{"formula": "PbZr(PO4)2", "sg": "C2/m", "xc": "HSE", "calculated bandgap [eV]": 5.73}
{"formula": "O3-type NaCrS2", "sg": "R-3m", "xc": "HSE", "calculated bandgap [eV]": 2.35}
{"formula": "Cd1 F4 Ni1", "sg": "Cmmm", "xc": "r²SCAN+U", "calculated bandgap [eV]": 3.64}
{"formula": "Br5 Fr2 Tl3", "sg": "C2/m", "xc": "r²SCAN+rVV10", "calculated bandgap [eV]": 3.04}
{"formula": "RbTlCuCl5", "sg": "C2/c", "xc": "r²SCAN+U+rVV10", "calculated bandgap [eV]": 0.67}
{"formula": "Hf9 S1 W4", "sg": "P63/mmc", "xc": "r²SCAN", "calculated bandgap [eV]": 0.00}
{"formula": "Li2 Nb1 O3", "sg": "C2/m", "xc": "r²SCAN", "calculated bandgap [eV]": 0.77}
{"formula": "Hg2InBr", "sg": "Cmcm", "xc": "r²SCAN+rVV10", "calculated bandgap [eV]": 0.00}
{"formula": "Cr1 S8 Ti3", "sg": "R-3m", "xc": "HSE", "calculated bandgap [eV]": 0.00}
{"formula": "Ba1 O4 Pu2", "sg": "Fd-3m", "xc": "r²SCAN+U", "calculated bandgap [eV]": 0.30}
{"formula": "H4 Li2 Pd1", "sg": "I4/mmm", "xc": "r²SCAN", "calculated bandgap [eV]": 1.67}
{"formula": "Br7 Cs4 Np1", "sg": "C2/m", "xc": "r²SCAN+rVV10", "calculated bandgap [eV]": 1.72}